Simulation summary

Task: estimate the MACE-MPA-0 (machine-learned potential) result for Sb_Sn in Sn2Si3C2Ge3 in #5 (1-in-6 replacement).
Answer: ΔE_sub 0.02 eV

Task: estimate the HSE06 hybrid DFT result for Te substituting for Sb (next to 4 Ga) in InGa4As2Sb3 in I-4m2 (1 in 15) (remark: doubtful).
Answer: ΔE_sub 0.33 eV

Q: What does rev-vdW-DF2 give for Sn_Ga (12-fold site) in Zr3IrGa5 in #157 (1-in-15 replacement) (remark: doubtful: it includes the strain energy of another functional's geometry)?
A: The ΔE_sub is 1.24 eV.

Q: What does MACE-MPA-0 (machine-learned potential) give for Mg substituting for Ta in Ta in Im-3m (1 in 32)?
A: The ΔE_sub is 1.10 eV.